Simulation summary

r2SCAN gives Zr2Ni12P7 in P-6 a computed E_gap of 0.00 eV.
r2SCAN+rVV10 predicts that Fe3Pd8 in C2/m has a mass per unit volume of 10.87 g/cm3, a decomposition energy ΔEd (compound minus competing phases) of 7 meV atom⁻¹, an atomisation energy per atom of 4.73 eV atom⁻¹ and an electronic DOS g(EF) of 0.49 per eV per atom.
r2SCAN gives a (001)-oriented Tl2ThTe3 surface in C2/m (remark: may be polar) a surface formation energy of 0.51 J/m^2.
r2SCAN+rVV10 gives Ti4PdZn in P4/mmm an E_f of -0.32 eV atom⁻¹.